amorphous Si3N4, surface groups: 4.3 NH2/nm² + 4.3 NH/nm², tris(acetylacetonato)ruthenium adsorbed on a full inhibitor layer of acetic acid (bound by AcOH + NH2* → C2H3O2* + NH3; 4.3 per nm²), less one molecule per cell,, 10 Pa gas pressure, 1.16 nm² cell
functional: transition-state theory on optB88-vdW//r2SCAN+rVV10
remark: not checked against measurements; one patch of a glass that a learned potential made; the slab has a lower form; with estimated vibrations
log10 of the equilibrium site occupancy (fraction of sites) by the intact molecule at 250 °C, neglecting reactions: -1.4

the aqueous conversion of [InCl4(H2O)2]⁻ (distorted octahedral, singlet) to [InCl4(H2O)]⁻ (trigonal bipyramidal, singlet), balanced by liquid water
functional: r2SCAN-D4/SMD//B3LYP-D4 with no outer waters
remark: not checked against measurements
standard Gibbs free energy change at 25 °C: -0.4 kJ/mol

InGaZnO4 in the amorphous phase, O atom (neighbours Ga at 1.84 Å (which has 4 O), In at 2.12 Å (5 O), In at 2.16 Å (5 O); 3.27 Å from the defect) at an O vacancy holding one H (charge -1; as H on metal; the missing O was bonded to 3 In and 1 Ga; nearest metals Ga at 1.5 Å, Zn at 1.9 Å, Ga at 2.2 Å, Zn at 3.2 Å and Ga at 3.3 Å)
functional: r2SCAN ΔSCF
remark: not checked against measurements; a learned potential made the glass; metals trap two of the electrons, and in HSE06 such forms are almost never as stable as charge +1; without the cell's charged background, about 0.2 eV higher per unit of positive charge
ΔBE(O 1s) relative to the O mean in the defect-free film: -0.08 eV

S substituting for Al at the Σ3 (112)[1-10] symmetric tilt grain boundary in RuAl with the CsCl structure, lowest-energy site, one solute atom per 0.87 nm²
functional: r²SCAN
remark: the host has moments that may be an artifact
r_min(S–Ru) measured from the solute: 2.32 angstrom
r_min(S–Al) measured from the solute: 2.85 angstrom
S solute charge from Bader analysis: -0.65 e
Voronoi volume of the S solute: 12.8 Å^3

gas-phase dissociative ionization e⁻ + GaMe(NMe3) → GaMe⁺ + NMe3 + 2 e⁻
functional: r2SCAN-D4//ωB97X-D3(BJ)
remark: not checked against measurements
thermodynamic threshold (T = 0 K): 8.23 eV

bare monoclinic ZrO2(-111), O atom (bonded to C, and to Zr of the surface; accepting an H bond from O) of intact adsorbed hexafluoroacetylacetone (enol), coverage 0.75 per nm²
functional: HSE06 ΔSCF on r2SCAN+rVV10 geometries
remark: not checked against measurements; at best metastable, as a reacted form is lower
core-level O 1s binding-energy shift (relative to O bonded to C in gaseous Hhfac): -2.49 eV

α-cristobalite SiO2(101) with single silanols (one OH per surface Si) at 4.9 per nm², reaction O-Mo(NtBu)2(NMe2)* + H2O + H2O → O-Mo(NtBu)2(OH)* + HNMe2 + H2O (co-reactant's ligand exchange; following O-H* + Mo(NtBu)2(NMe2)2 → O-Mo(NtBu)2(NMe2)* + HNMe2; the grafted Mo is bonded to one O of the surface), in-plane supercell area 1.63 nm²
functional: rev-vdW-DF2//r2SCAN+rVV10
remark: r2SCAN+rVV10 missed its lab check on barriers
activation energy from the adsorbed state: 0.03 eV
ETS relative to separated reactants: -0.60 eV
barrier for the back reaction of the adsorbed products: 0.67 eV
effective energy barrier including the desorption step (largest climb from any state to any later state): 1.53 eV

bond scission of adsorbed CH3CH2CHC that gives CH3CHCHC* and H* on rhodium (211)
functional: harmonic transition-state theory on RPBE//rev-vdW-DF2
log₁₀ of the forward rate constant kf (s⁻¹) at 200 °C: 10.7
log₁₀ of the forward rate constant kf (s⁻¹) at 300 °C: 11.0
log₁₀ of the forward rate constant kf (s⁻¹) at 400 °C: 11.2
common logarithm of the rate constant of the back reaction in s⁻¹ per site, at 300 °C and unit coverages: 7.3